Simulation summary

hexagonal La3PdInS7 (P63)
functional: DFT-r2SCAN
formation energy: -1.64 eV per atom

tetragonal Hf3V8Mn (P-4m2)
functional: DFT-PBEsol
density: 9.22 g/cm³
energy above competing phases: 146 meV/atom
states at Fermi level: 1.68 per eV per atom

tetragonal GeIr2O7 (P-421m)
functional: r2SCAN+rVV10
remark: the magnetic order is undecided
magnetic moment: 0.00 μB per atom

tetragonal LiMnAl2 (P4/mmm)
functional: DFT-r2SCAN
volume: 14.6 Å³ per atom